Computed values

At the DFT-PBEsol level, Zr2NbC (space group Cmcm, orthorhombic) (+1% equibiaxial strain in (010)) shows a mean atomic volume of 16 A^3/atom.
At the DFT-PBEsol level, RbKAu2C4 (space group P-4m2) shows an average electron effective mass of 0.29 mₑ.
According to DFT-r2SCAN, MnCoNiZn (space group F-43m) has a DOS within ~0.2 eV of E_F of 0.649 states/eV per atom, a ⟨v_F⟩ of 3.374 10⁵ m/s, a spin polarisation in the vicinity of the Fermi level of -23.12 % and a largest atomic spin magnetic moment of 3.374 μB.
According to DFT-PBEsol, ReNi5 (space group P-62m) has an incompressibility of 269 GPa.
At the r2SCAN+SOC level, AgLuSSe (space group R-3m, rhombohedral) shows a mean atomic volume of 22 A^3/atom.
According to rSCAN, Cs3F2I (space group P-3m1) (remark: doubtful: it includes the strain energy of another functional's geometry) has a heat of formation of -2.4 eV/atom.
At the GFN1-xTB (tight binding) level, diamond (C) ([111] axis strained uniaxially by -1.2%) shows a calculated smallest direct gap of 5.933 eV. In experiments on unstrained C (diamond, Fd-3m), the smallest direct gap is 7.3 eV (298 K).
According to DFT-PBEsol, NiAu (space group Pm-3m, cubic) has a heat of formation of 0.1 eV/atom.
At the BEEF-vdW level, TiMo3S6Te2 (space group P3m1) shows a mean atomic volume of 22 A^3/atom.
At the DFT-HSE06 level, HgMg5O6 (space group P-6m2, hexagonal) shows a heat of formation of -2.3 eV/atom.
At the r2SCAN+D3(BJ) level, ordered AgCl0.75Br0.25 (space group I-42m, tetragonal) shows a mean clamped-ion dielectric constant of 3.692 and an orientationally averaged refractive index in the long-wavelength limit of 1.921.
At the AM05 level, SnSrBa (space group F-43m, cubic) shows a lowest optical phonon frequency at Γ (imaginary shown as negative) of 98.24 cm^-1.
At the DFT-PBEsol level, SrBa3SSe3 (space group Pmmm, orthorhombic) (remark: doubtful) shows an average electron effective mass of 0.40 mₑ.
At the vdW-DF2 level, Sc2NiAl (space group P4/mmm) shows a DOS within ~0.2 eV of E_F of 0.666 states/eV per atom and a ⟨v_F⟩ of 2.977 10⁵ m/s.
At the DFT-HSE06 level, MgCu2SiSeTe3 (space group Cm) shows a heat of formation of -0.5 eV/atom.
At the PBEsol+D3(BJ) level, Hg2CdMgS4 (space group Pm, monoclinic) shows a lowest optical phonon frequency at Γ (imaginary shown as negative) of 14.06 cm^-1.
At the PET-OMat-S (machine-learned potential) level, MgHgSn2As3P (space group P1) (+1.5% biaxial strain in the (001) plane) shows a mean atomic volume of 29 A^3/atom.
According to DFT-PBEsol, LuY3B4 (space group Cm, monoclinic) (+1.6% equibiaxial strain in (001), other strain components zero) has a lowest optical phonon frequency at Γ (imaginary shown as negative) of 114.3 cm^-1.
According to DFT-PBEsol, Ni2Ga2Si (space group C2/m) has a mean atomic volume of 13 A^3/atom.
According to DFT-PBEsol, Sr2AlNbO6 (space group Fm-3m) (+0.5% biaxial strain in the (110) plane) (remark: without LO-TO splitting) has a top zone-centre optical mode of 831 cm^-1.
According to GW (G₀W₀@r2SCAN), TiBaF6 (space group R-3m, rhombohedral) ([11-20] axis strained uniaxially by -1.2%) has a calculated smallest direct gap of 8.652 eV.
At the DFT-PBEsol level, HgCd4S3Se2 (space group Imm2, orthorhombic) (remark: without LO-TO splitting) shows a top zone-centre optical mode of 283 cm^-1.
At the DFT-PBEsol level, Mn2FeSn (space group P4/mmm) shows a lowest optical phonon frequency at Γ (imaginary shown as negative) of 156.3 cm^-1.
According to PET-OMAD-S (machine-learned potential), Zn3HfLi2 (space group P4/mmm, tetragonal) has a mean atomic volume of 15 A^3/atom.
At the DFT-PBEsol level, ZnCuAgSiSe4 (space group I-4, tetragonal) shows a G_VRH of 23.60 GPa, a modulus of elasticity (Hill average) of 63.40 GPa, an elastic stiffness coefficient c11 of 88.02 GPa, an elastic stiffness coefficient c12 of 55.48 GPa and an elastic stiffness coefficient c13 of 57.99 GPa.
According to OFR2, Al2Ir3Sc (space group P4/mmm, tetragonal) has a heat of formation of -1.0 eV/atom.
According to TPSS, Al4Ge (space group I4/m) has a heat of formation of 0.1 eV/atom.
At the HSE06+D3(BJ) level, Ti3Se4Te2 (space group P3m1, trigonal) shows a mean atomic volume of 22 A^3/atom.
At the DFT-r2SCAN level, Pd2Nb (space group Cmcm, orthorhombic) shows a mean atomic volume of 16 A^3/atom.
According to DFT (LDA), LaSb2O4Br (space group P4/mmm, tetragonal) has a lowest optical phonon frequency at Γ (imaginary shown as negative) of 67.73 cm^-1.
At the DFT-PBEsol level, Sr2Ge (space group Fm-3m, cubic) shows a Voigt-Reuss-Hill Poisson ratio ν_VRH of 0.251, a v_L (polycrystal) of 3.743 km s⁻¹, a transverse acoustic velocity v_T in polycrystalline form of 2.158 km s⁻¹ and a Debye temperature derived from elastic moduli of 215.7 K.
At the optPBE-vdW level, In3AuBa (space group I4mm, tetragonal) shows a DOS within ~0.2 eV of E_F of 0.426 states/eV per atom, a G_VRH of 17.09 GPa, a modulus of elasticity (Hill average) of 45.09 GPa, an elastic stiffness coefficient c11 of 63.92 GPa, an elastic stiffness coefficient c12 of 18.62 GPa and an elastic stiffness coefficient c13 of 38.40 GPa.